{"compound": "CdSn2O2Br2", "space_group": "C2/m", "method": "r2SCAN+rVV10 shifted to the HSE06 gap", "photon energy at which the direct absorption coefficient reaches 1 μm⁻¹ [eV]": 2.89, "theoretical energy difference ΔE (absorption onset minus band gap) [eV]": 0.11, "photon energy at which the direct absorption coefficient reaches 10 μm⁻¹ [eV]": 3.73, "α_dir(589 nm) [per μm]": 0.00, "photovoltaic efficiency limit of a 0.5 μm film from direct optical transitions [%]": 5.3}
{"compound": "Sr3BiGaO6 (strontium bismuth gallium oxide)", "space_group": "P21/c", "method": "r2SCAN shifted to the HSE06 gap", "photon energy at which the direct absorption coefficient reaches 1 μm⁻¹ [eV]": 3.99, "theoretical energy difference ΔE (absorption onset minus band gap) [eV]": 0.52, "photon energy at which the direct absorption coefficient reaches 10 μm⁻¹ [eV]": 4.15, "α_dir(589 nm) [per μm]": 0.00, "photovoltaic efficiency limit of a 0.5 μm film from direct optical transitions [%]": 0.0}
{"compound": "PbS3O10", "space_group": "Pbcn", "method": "r2SCAN shifted to the HSE06 gap+SOC", "photon energy at which the direct absorption coefficient reaches 1 μm⁻¹ [eV]": 5.91, "theoretical energy difference ΔE (absorption onset minus band gap) [eV]": 0.03, "photon energy at which the direct absorption coefficient reaches 10 μm⁻¹ [eV]": 5.96, "α_dir(589 nm) [per μm]": 0.00, "photovoltaic efficiency limit of a 0.5 μm film from direct optical transitions [%]": 0.0}
{"compound": "Eu2(CN2)Cl2", "space_group": "C2/m", "method": "r2SCAN shifted to the HSE06 gap", "photon energy at which the direct absorption coefficient reaches 1 μm⁻¹ [eV]": 3.28, "theoretical energy difference ΔE (absorption onset minus band gap) [eV]": 0.14, "photon energy at which the direct absorption coefficient reaches 10 μm⁻¹ [eV]": 3.37, "α_dir(589 nm) [per μm]": 0.00, "photovoltaic efficiency limit of a 0.5 μm film from direct optical transitions [%]": 2.3}
{"compound": "C7H4N2O2S2", "space_group": "P21/c", "method": "r2SCAN+rVV10 shifted to the HSE06 gap", "photon energy at which the direct absorption coefficient reaches 1 μm⁻¹ [eV]": 3.00, "theoretical energy difference ΔE (absorption onset minus band gap) [eV]": 0.05, "photon energy at which the direct absorption coefficient reaches 10 μm⁻¹ [eV]": 3.00, "α_dir(589 nm) [per μm]": 0.00, "photovoltaic efficiency limit of a 0.5 μm film from direct optical transitions [%]": 4.5}
{"compound": "BaSr2(AsO4)2", "space_group": "R-3m", "method": "r2SCAN shifted to the HSE06 gap", "photon energy at which the direct absorption coefficient reaches 1 μm⁻¹ [eV]": 6.33, "theoretical energy difference ΔE (absorption onset minus band gap) [eV]": 0.23, "photon energy at which the direct absorption coefficient reaches 10 μm⁻¹ [eV]": 6.98, "α_dir(589 nm) [per μm]": 0.00, "photovoltaic efficiency limit of a 0.5 μm film from direct optical transitions [%]": 0.0}
{"compound": "KNaZrCl6 (potassium sodium zirconium chloride)", "space_group": "P-31c", "method": "r2SCAN+rVV10 shifted to the HSE06 gap", "photon energy at which the direct absorption coefficient reaches 1 μm⁻¹ [eV]": 5.17, "theoretical energy difference ΔE (absorption onset minus band gap) [eV]": 0.02, "photon energy at which the direct absorption coefficient reaches 10 μm⁻¹ [eV]": 5.21, "α_dir(589 nm) [per μm]": 0.00, "photovoltaic efficiency limit of a 0.5 μm film from direct optical transitions [%]": 0.0}
{"compound": "Rb2O2 (dirubidium peroxide)", "space_group": "Cmce", "method": "r2SCAN shifted to the HSE06 gap", "photon energy at which the direct absorption coefficient reaches 1 μm⁻¹ [eV]": 3.81, "theoretical energy difference ΔE (absorption onset minus band gap) [eV]": 0.16, "photon energy at which the direct absorption coefficient reaches 10 μm⁻¹ [eV]": 4.51, "α_dir(589 nm) [per μm]": 0.00, "photovoltaic efficiency limit of a 0.5 μm film from direct optical transitions [%]": 0.4}
{"compound": "NaPbInF6", "space_group": "P42nm", "method": "r2SCAN shifted to the HSE06 gap+SOC", "photon energy at which the direct absorption coefficient reaches 1 μm⁻¹ [eV]": 5.66, "theoretical energy difference ΔE (absorption onset minus band gap) [eV]": 0.02, "photon energy at which the direct absorption coefficient reaches 10 μm⁻¹ [eV]": 5.67, "α_dir(589 nm) [per μm]": 0.00, "photovoltaic efficiency limit of a 0.5 μm film from direct optical transitions [%]": 0.0}
{"compound": "CsLi2BaCl5", "space_group": "P4/mmm", "method": "r2SCAN+rVV10 shifted to the HSE06 gap", "photon energy at which the direct absorption coefficient reaches 1 μm⁻¹ [eV]": 6.50, "theoretical energy difference ΔE (absorption onset minus band gap) [eV]": 0.15, "photon energy at which the direct absorption coefficient reaches 10 μm⁻¹ [eV]": 7.49, "α_dir(589 nm) [per μm]": 0.00, "photovoltaic efficiency limit of a 0.5 μm film from direct optical transitions [%]": 0.0}
{"compound": "Na2BiAcF8 (sodium bismuth actinium fluoride)", "space_group": "Pmmm", "method": "r2SCAN shifted to the HSE06 gap", "photon energy at which the direct absorption coefficient reaches 1 μm⁻¹ [eV]": 6.75, "theoretical energy difference ΔE (absorption onset minus band gap) [eV]": 0.57, "photon energy at which the direct absorption coefficient reaches 10 μm⁻¹ [eV]": 6.98, "α_dir(589 nm) [per μm]": 0.00, "photovoltaic efficiency limit of a 0.5 μm film from direct optical transitions [%]": 0.0}
{"compound": "smithsonite (zinc(II) carbonate)", "space_group": "R-3c", "method": "r2SCAN shifted to the HSE06 gap", "photon energy at which the direct absorption coefficient reaches 1 μm⁻¹ [eV]": 6.85, "theoretical energy difference ΔE (absorption onset minus band gap) [eV]": 1.02, "photon energy at which the direct absorption coefficient reaches 10 μm⁻¹ [eV]": 7.27, "α_dir(589 nm) [per μm]": 0.00, "photovoltaic efficiency limit of a 0.5 μm film from direct optical transitions [%]": 0.0}